Calculated properties

low-density amorphous InGaZnO4 (4.75 g/cm³), O atom (neighbours Zn at 1.85 Å (which has 3 O), Ga at 1.89 Å (4 O), In at 2.12 Å (3 O); 2.71 Å from the defect) at an O vacancy holding one H (charge +1; as H on metal; the missing O was bonded to 2 In and 1 Zn; nearest metals In at 2.1 Å, Zn at 2.5 Å, In at 2.6 Å, Zn at 2.9 Å and Zn at 3.7 Å) by LAK on r2SCAN geometries (remark: such values missed their lab check; a learned potential made the glass) → ¹⁷O quadrupolar coupling constant C_Q 4.31 MHz, EFG tensor asymmetry 0.85
zinc-blende InP [F-43m], I on P's site, charge +2, no free-carrier scattering, 1e20 defects/cm³ by PBEsol (partly with r2SCAN force constants) + T-matrix and Boltzmann transport (remark: the same calculation in r2SCAN missed its lab check on dopants that give free carriers; the defect's scattering is probably a little low) → lattice thermal conductivity at room temperature with a boundary scattering length of 20 nm 3.21 W/(m K), lattice thermal conductivity at room temperature with a boundary scattering length of 100 nm 5.90 W/(m K), lattice thermal conductivity at room temperature with a boundary scattering length of 1000 nm 9.65 W/(m K)
a-Si3N4 with 4.3 NH2/nm² and 4.3 NH/nm², reaction [C2H3O2]* + Ti(NMe2)4 → NMe2* + [C2H3O2]Ti(NMe2)3 (Ti(NMe2)4 = tetrakis(dimethylamido)titanium) at a full inhibitor layer of acetic acid (bound by AcOH + NH2* → C2H3O2* + NH3; 4.3 per nm²), lateral cell area: 1.16 nm² by ωB97M-V//r2SCAN+rVV10 (remark: not checked against measurements; its edge-sharing tetrahedra may be unusually reactive; one patch of a glass that a learned potential made; the slab has a lower form) → transition-state energy referenced to the reactants at infinite separation 1.80 eV, activation energy Ea referenced to the adsorbed state 2.79 eV, reaction energy from the separated reactants to the adsorbed products 0.36 eV, reaction energy from the separated reactants to the separated products -0.38 eV
2×1-reconstructed clean Si(001) surface at −1.5% biaxial in-plane strain, reaction Si2H6(g) → Si2H5* + H* (dissociative adsorption) at the two atoms of one dimer (bare Si and bare Si), 2.29 nm² slab cell by HSE06-D3(BJ)//r2SCAN+rVV10 (remark: r2SCAN+rVV10 missed its lab check on barriers) → Ea (relative to the adsorbed state) 0.23 eV, apparent barrier referenced to separated reactants -0.61 eV, energy barrier of the reverse step 2.08 eV, overall energy barrier (largest rise from any state to a later one) 0.23 eV
gas-phase oxidative addition Pt(CH3)2(cod) + Si2H6 → Pt(SiH3)2(CH3)2(cod), cod: 1,5-cyclooctadiene by ωB97X-D3(BJ) → q(Pt) (Hirshfeld, product) 0.38 e
ferroelectric orthorhombic zirconium dioxide, O-site As (AsO), substitutional site 4a, first coordination shell 3 × Zr and 1 × O, average site-to-neighbour distance 2.23 Å by DD-RSH-CAM (remark: an unsure finite-size correction; this method missed its lab check) → (5+/3+) thermodynamic transition level above the valence band edge 3.20 eV, (5+/3+) thermodynamic transition level below the conduction band edge 3.27 eV
bare TiN(100) versus methylated amorphous SiO2 (a model of SiOCH), with 2.8 Si-CH3 and 1.4 OH per nm², initial uptake of bis(ethylcyclopentadienyl)ruthenium after the inhibitor butylphosphonic acid (100 Pa; a layer with a one-molecule gap in each cell wherever it stays, which leaves SiOCH with none), precursor at 10 Pa by transition-state theory on rev-vdW-DF2//r2SCAN+rVV10 (no better than guessing on published processes) (remark: this method missed its lab check on sticking probabilities; first steps on ideal surfaces, not a film's selectivity; one patch of a glass that a learned potential made; the slab may have a lower form; this approach missed its lab check on selectivity; uptake on SiOCH may be too high; uptake on TiN(100) may be too low) → orders of magnitude in uptake-rate ratio, TiN(100) over SiOCH, at 250 °C -47.5, orders of magnitude in uptake-rate ratio, TiN(100) over SiOCH, at 350 °C -40.5
gas-phase dissociation SiH2(OEt)2 → SiH(OEt)2 + H by CCSD(T)//ωB97X-D3(BJ) (remark: not checked against measurements) → bond dissociation energy (BDE) at 0 K 4.07 eV
V_O near the SiO2/4H-SiC interface, polar (0001) and (000-1) faces, 0.4 Å into the amorphous SiO2 from interface 2, the C face, (000-1), of 4H-SiC against SiO2, total charge 0, reaction: Si-C + H2O → Si-OH + H-C by DFT (r2SCAN) (remark: one path at one site in one model; only H's modes are counted, with one too many at the saddle; not checked against measurements) → vibrational zero-point term in the forward activation barrier for ¹H 0.003 eV, zero-point energy contribution to the forward reaction barrier for deuterium 0.002 eV, zero-point energy correction to the reverse barrier for hydrogen 0.027 eV, ZPE correction to the reverse activation energy (D) 0.019 eV, ZPE(final state) − ZPE(initial state), H isotope -0.024 eV, ZPE correction to the reaction energy (D) -0.017 eV
clean W(110), ordered monolayer of the alcohol C4H10O (R-OH → RO* + ½ H2, R = butyl), 4.04 × 10¹⁴ molecules/cm², 2 per cell by r2SCAN+rVV10 on rev-vdW-DF2 geometries (remark: this kind of calculation missed its lab check; such changes were mostly too negative) → work function shift ΔΦ on coating -2.31 eV
decomposition of surface-bound CC(O)O to surface-bound CCO and oxygen adatom on Cu(111) by rev-vdW-DF2 → C-O separation at the saddle point for the dissociating bond 1.79 Å, TS imaginary mode frequency with a frozen slab (absolute value) 399 cm⁻¹, q_ads(TS), net Bader charge -1.31 e, zero-point vibrational energy correction to the forward reaction barrier -0.04 eV
aniline adsorbed on bare α-Al2O3(0001), not dissociated, surface concentration 0.73E14 cm-2 by r2SCAN+rVV10 → energy cost of deforming the surface to its adsorbed geometry 0.51 eV, adsorbate preparation energy 0.09 eV, ΔE_int of the deformed adsorbate and slab -2.85 eV, adsorption energy contribution from nonlocal vdW correlation -0.49 eV
clean RuAl(110) slab, C atom (bonded to H and 2 C, and to 2 Ru of the surface; one of 2 alike) of intact adsorbed MgCp2, coverage 1.00 × 10¹⁴ cm⁻² by r2SCAN ΔSCF on r2SCAN+rVV10 geometries (remark: not checked against measurements; partly dissociated, with a bond stretched by over 18%; at best metastable, as a reacted form is lower) → core-level C 1s binding-energy shift (relative to C bonded to H, 2 C and Mg in gaseous MgCp2, after adding the adsorbate-free surface's work function) -0.61 eV, initial-state part of the C 1s shift (relative to C bonded to H, 2 C and Mg in gaseous MgCp2, after adding the adsorbate-free surface's work function) 2.04 eV, final-state (screening) part of the C 1s shift (relative to C bonded to H, 2 C and Mg in gaseous MgCp2, after adding the adsorbate-free surface's work function) -2.65 eV
clean Ge0.875Sn0.125(001)-(2×1) with ain-plane = a_Ge (ε = −1.9%), reaction Si2H6(g) → Si2H5* + H* (dissociative adsorption) at the two atoms of one dimer (bare Ge and bare Ge), 2.56 nm² slab cell by r2SCAN+rVV10 (remark: one random arrangement of the alloy) → TS distance between the Si and Ge atoms that become bonded 2.76 Å, TS distance between the H and Ge atoms that become bonded 1.65 Å, TS bond length of the Si–H bond that is cleaved 1.80 Å, minimum possible magnitude of the imaginary frequency at the saddle point 206 cm⁻¹
Ti:HfO2 in the antipolar Pbca phase, 6.25 cation% Ti, epitaxial constraint: polar phase (001), biaxial strain -1%, orientation of lowest energy for this phase, 1 SQS, Hf30Ti2O64 by DFT (r2SCAN) (remark: not checked against measurements) → shortest cell edge in the pseudocubic setting 4.961 Å, intermediate edge length of the pseudocubic cell 5.065 Å, largest of the three pseudocubic cell lengths 5.190 Å
α-AlF3(01-12) carrying one AlF3 adspecies, ligand transfer F* + SiHCl(CH3)2 → H* + SiFCl(CH3)2, which hands H to the added Al atom (originally bonded to 5 F), lateral cell area of 1.92 nm² by r2SCAN+rVV10 → ZPE(TS) − ZPE(adsorbed state) -0.01 eV, zero-point energy correction to the transition-state energy, relative to the separated reactants 0.03 eV, zero-point vibrational energy correction to the adsorption energy before reaction 0.04 eV, ΔZPE of reaction (separated reactants → separated products) -0.02 eV
reaction of the OH⁻ anion with In(OH)2(H2O)–NH2 (model compound for InN) that cleaves the In–N linkage in water, with 3 extra water molecules treated explicitly, 1 mol L⁻¹ etchant, via hydrolysis by PBE0-D3(BJ)/SMD//B3LYP-D4 (remark: this method missed its lab check; includes the metal's uptake of water; the metal may hold too few waters) → free energy of the pre-reaction complex with respect to the isolated reactants at 25 °C -16.6 kJ/mol, Gibbs free energy of activation for In–N bond cleavage at 25 °C relative to the separated reactants 8.3 kJ/mol, free energy of the product complex with respect to the isolated reactants at 25 °C 1.6 kJ/mol
elementary step cyclo[CH2CH2CH2CH2CH2CH2CH2CH2]* → cyclo[CH2CH2CH2CH2CH2CH2CH2CH]* + H* on the Ru(0001) surface by harmonic transition-state theory on r2SCAN+rVV10//rev-vdW-DF2 (remark: the same calculation in rev-vdW-DF2 missed its lab check on barriers) → log10 of the forward rate coefficient in s⁻¹ at 200 °C 6.5, log10 of the forward rate coefficient in s⁻¹ at 300 °C 7.6, log10 of the forward rate coefficient in s⁻¹ at 400 °C 8.4, log10 of the reverse rate coefficient in s⁻¹ per surface site at 300 °C, for unit coverages of the reacting species 4.6, log10 of the probability of reaction per surface impingement from the gas at 300 °C -0.1
amorphous InGaZnO_x (In/Ga/Zn molar ratio 1/1/2), O atom (bonded to 2 In, 1 Ga and 1 Zn; 3.69 Å from the defect) at an O vacancy holding two H (charge 0; as two H on metals; the missing O was bonded to 3 In and 1 Zn; nearest metals In at 2.1 Å, Zn at 2.3 Å, In at 2.5 Å, In at 2.6 Å and Zn at 3.4 Å) by LAK on r2SCAN geometries (remark: such values missed their lab check; a learned potential made the glass; includes a lasting rearrangement of the glass) → ¹⁷O quadrupolar coupling constant C_Q -2.54 MHz
o-hafnia [#29], K at an interstitial site (K_i) by hybrid DFT (HSE06) (remark: the carriers may be the host's own; a lower state may be missing; a further charge may be stable; this method missed its lab check) → maximum stable charge state 1 e, lower limit of the stable charge states 0.00 e
Mn at the Σ3 (111)[1-10] symmetric tilt grain boundary in bcc Mo, 1.45 solutes per nm² of boundary by DFT-PBEsol (remark: the same calculation in r2SCAN missed its lab check) → ΔE_seg of the lowest-energy segregation site vs. the most stable bulk Mo site (negative = favourable) -1.13 eV
amorphous SiO2 with 4.1 OH/nm², reaction O-H* + SiCl4 → O-SiCl3* + HCl (first ligand exchange), 1.45 nm² slab cell by RPBE//r2SCAN+rVV10 (remark: r2SCAN+rVV10 missed its lab check on barriers; one patch of a glass that a learned potential made) → Ea (relative to the adsorbed state) 1.16 eV, apparent barrier referenced to separated reactants 1.42 eV, Ea,rev (from adsorbed products) 1.33 eV, Ea,overall incl. desorption (largest energy increase from any state to a later one) 1.42 eV
Ir(111)-mediated conversion of the BOC(CH3)(CHC(CH3)(O)) adsorbate to acetylacetonate and B adspecies, acac: acetylacetonate by harmonic transition-state theory on RPBE//rev-vdW-DF2 → log10 of the forward rate coefficient in s⁻¹ at 200 °C -3.0, log10 of the forward rate coefficient in s⁻¹ at 300 °C 0.0, log10 of the forward rate coefficient in s⁻¹ at 400 °C 2.0, log10 of the reverse rate coefficient in s⁻¹ per surface site at 300 °C, for unit coverages of the reacting species 8.6
gas-phase dissociative ionization e⁻ + GaMe3(NH3) → GaMe2(NH3) + CH3⁺ + 2 e⁻ by CCSD(T)//ωB97X-D3(BJ) (remark: not checked against measurements) → thermochemical onset at 0 K 13.18 eV